DFT results

formula & system & functional & remark & transition level above valence band of Al0.25Ga0.75N (0/-1) [eV] \\
\hline
interstitial H near the interface of Al2O3 on Al0.25Ga0.75N(0001) & 2.4 Å into the Al0.25Ga0.75N from interface 2, the N face, (000-1), of Al0.25Ga0.75N against Al2O3, bonded to 1 N at charge +1, bonded to 2 Al + 1 Ga at charge -1 & r²SCAN & one site in one model; a metastable level in HSE06; the same calculation in HSE06 missed its lab check & 1.39 \\